Computed values

We ran r2SCAN+rVV10 on Ni3GeS5 [P3m1, #156] and found that its V/N is 17 Å3/atom.

We ran r2SCAN+rVV10 on AuSbO [P-1, #2] and found that its V/N is 19 Å3/atom.

When the nickel hafnium oxide NiHf2O5 [P-1, #2] is calculated with r2SCAN+U, the V/N is 11 Å3/atom.

When intermetallic ScPt2Ga [Fm-3m, #225] is calculated with r2SCAN, the V/N is 16 Å3/atom.